Calculated properties

Sr2NiCu3Si2 (space group P3m1), (11-20) surface plane, 8.1 Å slab
functional: r²SCAN+rVV10
density of states within about 0.2 eV of the Fermi level: 0.449 states/eV per atom

Sc3Pt2In (space group P4/mmm), (1 0 1) surface plane, 6.3 Å slab
functional: vdW-DF2
remark: doubtful
density of states within about 0.2 eV of the Fermi level: 0.985 states/eV per atom

Fe2Ge (space group I4/mmm), (0 0 1) surface plane, 11.6 Å slab
functional: DFT-r2SCAN
density of states within about 0.2 eV of the Fermi level: 0.706 states/eV per atom
spin polarisation near the Fermi level: -46.18 %
largest spin moment on one atom: 2.755 μB

Ti2V2Mn (space group I4/mmm), (110) surface, 4.3 Å film
functional: DFT-r2SCAN
remark: doubtful
density of states within about 0.2 eV of the Fermi level: 0.989 states/eV per atom
spin polarisation near the Fermi level: -30.55 %
largest spin moment on one atom: 3.377 μB

ZrNiGe (space group Pnma), (001) surface, 10.9 Å film
functional: DFT (LDA)
density of states within about 0.2 eV of the Fermi level: 0.678 states/eV per atom

Ba2LaAu (space group P4mm), (1 1 0) surface plane, 13.8 Å slab
functional: r²SCAN+rVV10
density of states within about 0.2 eV of the Fermi level: 1.353 states/eV per atom

ScIrO4 (space group P21/c), (010) surface, 7.6 Å film
functional: optB86b-vdW
density of states within about 0.2 eV of the Fermi level: 0.527 states/eV per atom

Nb2Au (space group P4/nmm), (1 0 0) surface plane, 6.7 Å slab
functional: DFT-HSE06
density of states within about 0.2 eV of the Fermi level: 0.672 states/eV per atom

InSn2 (space group I4/mmm), (0 0 1) surface plane, 22.1 Å slab
functional: r²SCAN+rVV10+SOC
density of states within about 0.2 eV of the Fermi level: 0.503 states/eV per atom

TaPtCuZn (space group F-43m), (1 1 0) surface plane, 8.7 Å slab
functional: r²SCAN+D3(BJ)-ATM+SOC
density of states within about 0.2 eV of the Fermi level: 0.603 states/eV per atom

W6Ag (space group R-3), (11-20) surface plane, 11.9 Å slab
functional: DFT-PBEsol
density of states within about 0.2 eV of the Fermi level: 0.871 states/eV per atom

TaWN (space group P31m)
functional: DFT-PBEsol
density of states within about 0.2 eV of the Fermi level: 0.506 states/eV per atom
shear modulus (Hill average): 145.6 GPa
Young's modulus (Hill average): 380.0 GPa
elastic constant C11: 500.3 GPa
elastic constant C12: 205.0 GPa
elastic constant C13: 265.6 GPa

Ta2WC3 (space group I4/mmm)
functional: LDA (VWN)
density of states within about 0.2 eV of the Fermi level: 0.380 states/eV per atom

ordered Sn0.25Ge0.75 (space group R-3), (11-20) surface plane, 5.2 Å slab
functional: DFT-PBEsol
density of states within about 0.2 eV of the Fermi level: 0.385 states/eV per atom

Co2AlGe2 (space group P-3m1), (0001) surface plane, 14.1 Å slab
functional: DFT-r2SCAN
density of states within about 0.2 eV of the Fermi level: 0.359 states/eV per atom

La2Zn6Ge3 (space group P-62m), (10-10) surface, 13.2 Å film
functional: DFT (LDA)
density of states within about 0.2 eV of the Fermi level: 0.360 states/eV per atom

Ta4MnSi (space group P4/mcc), (1 0 1) surface plane, 7.8 Å slab
functional: DFT (LDA)
density of states within about 0.2 eV of the Fermi level: 1.003 states/eV per atom

CoPt2Ge4 (space group C2/m), (1 1 0) surface plane, 9.5 Å slab
functional: r²SCAN+rVV10
density of states within about 0.2 eV of the Fermi level: 0.378 states/eV per atom

TiTaSb (space group I4/mmm), (0 0 1) surface plane, 21.4 Å slab
functional: DFT-r2SCAN
density of states within about 0.2 eV of the Fermi level: 0.718 states/eV per atom

YZrP2 (space group R-3m), (11-20) surface plane, 13.3 Å slab
functional: DFT-PBEsol
density of states within about 0.2 eV of the Fermi level: 0.447 states/eV per atom

Pt3Cu2 (space group P-3m1), (10-10) surface plane, 9.4 Å slab
functional: BEEF-vdW
density of states within about 0.2 eV of the Fermi level: 0.913 states/eV per atom

Lu2SnCl2 (space group P-3m1)
functional: DFT (LDA)
density of states within about 0.2 eV of the Fermi level: 0.277 states/eV per atom

Ta3Al, film with its surfaces parallel to the (010) planes, thickness ≈ 10 Å, indices referred to the ordered cell
functional: DFT (LDA)
density of states within about 0.2 eV of the Fermi level: 0.870 states/eV per atom

Ta2NbCN2 (space group P3m1), (11-20) surface, 4.4 Å film
functional: optB88-vdW
density of states within about 0.2 eV of the Fermi level: 0.886 states/eV per atom